Within vdW-DF2, HCOOH adsorbed on TiN(111) with O occupying all sites of the next N layer (coverage 1.08 per nm², reacted: split into CHO2 (on Ti) and H (on O), 1 O-H bond opened) (remark: not checked against measurements; an idealized termination; other products may be lower) is found to have a reaction energy for chemisorption from the gas, with reaction at the surface (negative = exothermic) of -1.71 eV.

Ru at the Rh(111)/α-quartz SiO2(0001) coincidence interface with O-terminated SiO2 (solute on an Rh site 1.0 Å from the interface, one per 0.81 nm², 13:4 cell match, 13.9° rotation, SiO2 strain -1.5% and -1.5%) was studied in r2SCAN (remark: not checked against measurements; an idealized interface, with no sites tried inside the SiO2), where its E_seg relative to a substitutional site in bulk Rh (negative if bound) equals -0.01 eV.

Within r²SCAN+rVV10, the removal of one surface atom as CuCl(g) on clean Cu(110) surface after uptake of 5.6 Cl atoms/nm² (surface unit cell of 0.72 nm²) (remark: not checked against measurements; an upper bound) is found to have a ΔE_removal at the most favorable site found, with any ligands drawn from the surface of 4.40 eV.

a neutral Ag atom interacting with a neutral Pt atom in vacuum (lowest-lying state found, classical elastic scattering, repulsive part of the interaction, Ag initially at rest, vs. Pt lab kinetic energy) was studied in scalar-relativistic r²SCAN (remark: not checked against measurements), where its nuclear stopping cross section at 281 eV equals 697 eV Å², its nuclear stopping cross section at 843 eV equals 1380 eV Å², its nuclear stopping cross section at 2809 eV equals 2670 eV Å² and its nuclear stopping cross section at 8426 eV equals 4550 eV Å².

Within r²SCAN on HSE06 geometries, Mn on Si's site in beta-Si3N4 (P63/m) (charge -2, spin 5/2, about Cs symmetry, nucleus: N with 3 Si at 1.73 to 1.76 Å, 3.05 Å from the atom with the most spin) is found to have a ¹⁴N quadrupole coupling constant e²qQ/h of -2.35 MHz and a Voronoi spin population of the atom of 0.019 electrons.

Within rev-vdW-DF2//r²SCAN+rVV10, the reaction O-H* + AlMe2(OiPr) → O-AlMe(OiPr)* + CH4 (AlMe2(OiPr) = isopropoxodimethylaluminium) at a full inhibitor layer of bis(dimethylamino)dimethylsilane (bound by SiMe2(NMe2)2 + H* → SiC4H12N* + C2H7N; 2.1 per nm²), less one molecule per cell, on a-SiO2 slab with 4.1 surface OH per nm² (1.45 nm² surface unit cell) (remark: not checked against measurements; one patch of a glass that a learned potential made; the reference layer relaxed to a lower form; the slab has a lower form) is found to have a transition-state energy relative to the separated reactants of -0.21 eV, a barrier height measured from the adsorbed state of 1.20 eV, a shift of the transition-state energy by the inhibitor, inhibited less uninhibited surface, each at its best site of 0.81 eV, an E(adsorbed products) − E(separated reactants) of -1.64 eV and a reaction energy between isolated reactants and isolated products of -1.58 eV.

gaseous GaMe(SH) (name: methyl(sulfanyl)gallium) was studied in binary-encounter-Bethe (BEB) theory on Hartree-Fock orbitals with an ωB97M-V threshold (remark: not checked against measurements), where its maximum total ionisation cross section by electron impact equals 10.3 Å² and its position of the maximum in the electron ionisation cross-section equals 65 eV.

Within scalar-relativistic CCSD(T), a neutral Si atom interacting with a neutral Re atom in vacuum (zero of energy at infinitely separated atoms, lowest electronic state obtained) (remark: not checked against measurements) is found to have an interatomic potential energy U(r) at r = 0.25 Å of 9806.1 eV, an interatomic potential energy U(r) at r = 0.3 Å of 6246.4 eV, an interatomic potential energy U(r) at r = 0.6 Å of 818.6 eV, an interatomic potential energy U(r) at r = 0.7 Å of 483.3 eV and an interatomic potential energy U(r) at r = 0.8 Å of 299.4 eV.

YRh2Si (P63/mmc) (r2SCAN structure) was studied in HSE06 + Boltzmann transport with a constant mean free path (remark: not checked against measurements), where its orbital MR (B ⊥ I, Bλ = 100 T nm, three-axis average) equals 4.2 %, its orbital MR (B ⊥ I, Bλ = 1000 T nm, three-axis average) equals 80 %, its longitudinal orbital MR ratio [ρ(B) − ρ(0)]/ρ(0) at Bℓ = 100 T nm, three-axis mean equals 2.1 % and its longitudinal orbital MR ratio [ρ(B) − ρ(0)]/ρ(0) at Bℓ = 1000 T nm, three-axis mean equals 22 %.

Within r²SCAN+rVV10, polar orthorhombic (Pca2_1) Hf0.5Zr0.5O2, Y on 6.25% of cation sites, Ga on 6.25% of cation sites, compensating O vacancies on 3.12% of O sites (relaxed lattice parameters and positions (zero stress), one Hf14Zr14Y2Ga2O62 SQS, no configurational averaging) is found to have an effective number of nearest neighbors of Y of 6.6, an average bond length of Y of 2.271 angstrom, an effective number of nearest neighbors of Hf of 6.6, an average bond length of Hf of 2.125 angstrom, an effective number of nearest neighbors of Zr of 6.5 and an average bond length of Zr of 2.136 angstrom.

the gas-phase dissociative ionization e⁻ + MeCHO → CH3CO⁺ + H + 2 e⁻ (parent molecule: acetaldehyde) was studied in CCSD(T)//ωB97X-D3(BJ), where its thermodynamic threshold energy at 0 K equals 10.71 eV.

Within HSE06 on r²SCAN+rVV10 geometries, Gd-doped wurtzite Ga0.75Sc0.25N with Gd on 8.33% of cation sites (unstressed, one Ga32Sc12Gd4N48 SQS, +P to −P along the lowest unconstrained path located, 48 f.u. switched) (remark: 4f levels left out) is found to have a theoretical VBM–CBM gap (at the transition state) of 3.12 eV.

Within HSE06 on r²SCAN geometries, a Ga atom (bonded to 5 O; to 6 O without the defect; 3.96 Å from the defect) at an O vacancy holding one H (charge -1; as H on metal; the missing O was bonded to 2 In and 1 Ga; nearest metals Ga at 1.5 Å, In at 2.0 Å, In at 2.4 Å, Ga at 3.0 Å and Ga at 3.4 Å) in In-Ga-O in the amorphous phase (In:Ga at. ratio 1:2) (remark: such values missed their lab check; a learned potential made the glass; metals trap two of the electrons, and in HSE06 such forms are almost never as stable as charge +1) is found to have a ⁷¹Ga NMR quadrupolar coupling parameter C_Q of 25.6 MHz.

the reaction Ta(CH3O)2(NH3)* → Ta(CH3O)(NH3)* + CH3O* on N-terminated ε-TaN(10-11) was studied in r²SCAN+rVV10//rev-vdW-DF2 (remark: the same calculation in rev-vdW-DF2 missed its lab check), where its E_TS − E_IS, with the adsorbed reactant as initial state equals 0.86 eV.

An O atom (bonded to 3 In and 1 Ga at 1.88 to 2.22 Å) in In-Ga-Zn oxide (amorphous, 1:2:1 metal atomic ratio) (defect-free, melt-quenched sample 4) was studied in r2SCAN (remark: such values missed their lab check; a learned potential made the glass; the sign means little, as η is near 1), where its C_Q (e²qQ/h) of ¹⁷O equals -2.14 MHz and its EFG tensor asymmetry equals 0.97.

The reaction O-H* + SiMe3(NMe2) → O-SiMe3* + HNMe2 (first ligand exchange) on hydroxylated monoclinic ZrO2(-111), with 2.3 terminal OH, 2.3 bridging OH and 2.3 H2O per nm² (1.33 nm² cell) was studied in HSE06-D3(BJ)//r²SCAN+rVV10, where its theoretical E_gap (thin slab, incl. surface states, before reaction) equals 5.58 eV, its highest occupied orbital energy E_HOMO of the unreacted slab (vacuum level at zero) equals -7.37 eV, its lowest unoccupied energy level of the starting slab with respect to vacuum equals -1.79 eV, its theoretical electronic gap of the thin slab model with its surface states following the reaction and release of any volatile product equals 5.58 eV, its highest occupied level of the slab relative to the vacuum level after the reaction and removal of any gaseous product equals -7.10 eV and its E_LUMO of the reacted slab vs. vacuum (any gas-phase product removed) equals -1.53 eV.

Within HSE06 ΔSCF, an Al atom (bonded to 4 N at 1.89 to 1.92 Å; 5.9 Å into the Al0.25Ga0.75N from the interface at the metal face (0001) of Al0.25Ga0.75N) in a stack of polar-oriented Al0.25Ga0.75N with SiO2 overlayers (remark: atoms' shifts narrowly missed their lab check; one small model of the interface; the frozen core made Al's shifts 12% off in test molecules) is found to have an Al 2p core-level shift with respect to the mean binding energy in the Al0.25Ga0.75N interior of 0.02 eV.

The reaction MoO2Br2 → MoOBr2* + O* on clean C54-TiSi2(001) surface (A = 1.57 nm², P = 10 Pa) was studied in transition-state theory on rev-vdW-DF2//r²SCAN+rVV10 (remark: this method missed its lab check on sticking probabilities; a higher saddle may lie on the way; includes a rearrangement of the surface; its electronic state is in doubt; other bonds change too; the slab has a lower form; with estimated vibrations), where its base-10 logarithm of the unimolecular rate constant from the adsorbed state in s⁻¹ at 250 °C equals 9.7.

Within PBEsol on r²SCAN geometries, slip by 1/3[-12-10] on (10-10) in Os (P63/mmc) (under 2% compressive biaxial strain in the plane) (remark: not checked against measurements) is found to have an unstable stacking energy, atoms relaxed laterally as well as along the fault normal of 1366 mJ/m².

a pseudomorphic Cu overlayer on Al(111) (1-monolayer film) was studied in r²SCAN+rVV10, where its Φ equals 4.69 eV, its shortest bond from the contact layer to a substrate Al atom equals 2.51 angstrom, its magnitude of the topmost atomic layer's Hirshfeld magnetic moment per atom (spin only) equals 0.00 Bohr magnetons and its d-band centre of the outermost atomic layer, referenced to the Fermi energy equals -2.80 eV.

Within scalar-relativistic ωB97M-V, an isolated pair of neutral Cr and Cu atoms (lowest electronic state found, relative to the separate atoms) (remark: not checked against measurements) is found to have an interatomic potential energy U(r) at r = 0.6 Å of 596.5 eV, an interatomic potential energy U(r) at r = 0.7 Å of 334.1 eV, an interatomic potential energy U(r) at r = 0.8 Å of 198.7 eV, an interatomic potential energy U(r) at r = 0.9 Å of 121.8 eV, an interatomic potential energy U(r) at r = 1 Å of 75.42 eV and an interatomic potential energy U(r) at r = 1.1 Å of 47.16 eV.

Within RPBE//rev-vdW-DF2, the reaction SiClI2* → SiI2* + Cl* on Si-terminated NiSi2(111) (remark: a reactant or product has no intact minimum) is found to have an E_TS − E_IS, with the adsorbed reactant as initial state of 0.71 eV.

an isolated pair of neutral K and Xe atoms (lowest electronic state found, spin-unrestricted) was studied in scalar-relativistic r²SCAN, where its N_α − N_β at R = 0.25 Å equals 1, its N_α − N_β at R = 0.3 Å equals 3, its N_α − N_β at R = 0.35 Å equals 1, its N_α − N_β at R = 0.4 Å equals 1, its N_α − N_β at R = 0.45 Å equals 1 and its N_α − N_β at R = 0.5 Å equals 1.

Within HSE06-D3(BJ)//r²SCAN+rVV10, the etch reaction HfF4(s) + 3 HBr(g) → HfFBr3(g) + 3 HF(g) of bulk crystalline HfF4 (C2/c) (remark: only r2SCAN+rVV10 has a lab check's verdict) is found to have a total reaction energy per atom removed of 2.70 eV.